Computed values

gaseous MoCp2Br⁺, singlet, cation of: bromobis(cyclopentadienyl)molybdenum by r2SCAN-D4//ωB97X-D3(BJ) (remark: a ground state's spin is unsure) => relative electronic energy of the triplet (singlet = 0) -0.02 eV
gaseous Ir(O)H2⁻, singlet, anion of: dihydridooxoiridium by PBE0-D3(BJ)//ωB97X-D3(BJ) => relative electronic energy of the triplet (singlet = 0) 0.20 eV
gaseous IrO(OH)2⁻, singlet, anion of: dihydroxooxoiridium by ωB97M-V//ωB97X-D3(BJ) (remark: a ground state's spin is unsure) => relative electronic energy of the triplet (singlet = 0) 0.12 eV
gaseous Mo(NtBu)2Me⁻, singlet, anion of: bis(tert-butylimido)(methyl)molybdenum by r2SCAN-D4//ωB97X-D3(BJ) (remark: a ground state's spin is unsure) => relative electronic energy of the triplet (singlet = 0) 0.01 eV
gaseous IrHCl3⁻, singlet, anion of: trichlorohydridoiridium by ωB97M-V//ωB97X-D3(BJ) => relative electronic energy of the triplet (singlet = 0) 0.21 eV
gaseous Ir(CO)(PF3)⁺, singlet, cation of: carbonyl(trifluorophosphine)iridium by B2GP-PLYP-D3(BJ)//ωB97X-D3(BJ) => relative electronic energy of the triplet (singlet = 0) 0.70 eV
gaseous RhI4⁻, singlet, anion of: rhodium tetraiodide by r2SCAN-D4//ωB97X-D3(BJ) (remark: a ground state's spin is unsure) => relative electronic energy of the triplet (singlet = 0) -0.20 eV
gaseous PtBr(CO)⁺, singlet, cation of: bromo(carbonyl)platinum by B2GP-PLYP-D3(BJ)//ωB97X-D3(BJ) => relative electronic energy of the triplet (singlet = 0) 0.53 eV
gaseous RuOCl2, name: dichlorooxoruthenium by B2GP-PLYP-D3(BJ)//ωB97X-D3(BJ) (remark: a ground state's spin is unsure) => relative electronic energy of the triplet (singlet = 0) 0.28 eV
gaseous WSF3⁻, singlet, anion of: trifluorosulfidotungsten by r2SCAN-D4//ωB97X-D3(BJ) => relative electronic energy of the triplet (singlet = 0) 0.19 eV
gaseous IrMeF⁺, singlet, rearranged, cation of: fluoro(methyl)iridium by r2SCAN-D4//ωB97X-D3(BJ) => relative electronic energy of the triplet (singlet = 0) 0.83 eV
gaseous NF2⁻, singlet, anion of: nitrogen difluoride by B2GP-PLYP-D3(BJ)//ωB97X-D3(BJ) => relative electronic energy of the triplet (singlet = 0) 0.22 eV
gaseous Hf(MeCp)2Me⁻, singlet, anion of: methylbis(methylcyclopentadienyl)hafnium by PBE0-D3(BJ)//ωB97X-D3(BJ) => relative electronic energy of the triplet (singlet = 0) 0.19 eV
gaseous OsO, name: osmium monoxide by PBE0-D3(BJ)//ωB97X-D3(BJ) (remark: a ground state's spin is unsure; lacks the spin-orbit correction) => relative electronic energy of the triplet (singlet = 0) 0.03 eV, ΔEel (quintet − singlet) -0.13 eV
gaseous Fe(CO)(NO)⁻, singlet, anion of: carbonyl(nitrosyl)iron by PBE0-D3(BJ)//ωB97X-D3(BJ) (remark: the triplet is spin-contaminated, so the true gap may differ much) => relative electronic energy of the triplet (singlet = 0) 0.35 eV
gaseous TaHF3⁻, singlet, anion of: trifluorohydridotantalum by ωB97M-V//ωB97X-D3(BJ) => relative electronic energy of the triplet (singlet = 0) 0.40 eV
gaseous Ti(OtBu)3⁻, singlet, anion of: tris(tert-butoxo)titanium by B2GP-PLYP-D3(BJ)//ωB97X-D3(BJ) => relative electronic energy of the triplet (singlet = 0) 0.33 eV
gaseous HfCpBr2⁻, singlet, anion of: dibromo(cyclopentadienyl)hafnium by PBE0-D3(BJ)//ωB97X-D3(BJ) (remark: a ground state's spin is unsure) => relative electronic energy of the triplet (singlet = 0) -0.08 eV
gaseous AlMe(hfac)⁻, singlet, anion of: (hexafluoroacetylacetonato)(methyl)aluminium by r2SCAN-D4//ωB97X-D3(BJ) (remark: a ground state's spin is unsure) => relative electronic energy of the triplet (singlet = 0) -0.03 eV
gaseous AsI2⁻, singlet, anion of: arsenic diiodide by r2SCAN-D4//ωB97X-D3(BJ) (remark: a ground state's spin is unsure) => relative electronic energy of the triplet (singlet = 0) -0.12 eV
gaseous TaCl3(OiPr)⁻, singlet, anion of: trichloro(isopropoxo)tantalum by r2SCAN-D4//ωB97X-D3(BJ) => relative electronic energy of the triplet (singlet = 0) 0.16 eV
gaseous Pd(O2CH)⁺, singlet, cation of: (formato)palladium by ωB97M-V//ωB97X-D3(BJ) => relative electronic energy of the triplet (singlet = 0) 0.33 eV
gaseous Rh(O2CH)2⁺, singlet, cation of: bis(formato)rhodium by PBE0-D3(BJ)//ωB97X-D3(BJ) (remark: a ground state's spin is unsure) => relative electronic energy of the triplet (singlet = 0) -0.14 eV
gaseous Ru(OAc)3⁻, singlet, anion of: tris(acetato)ruthenium by PBE0-D3(BJ)//ωB97X-D3(BJ) => relative electronic energy of the triplet (singlet = 0) 0.20 eV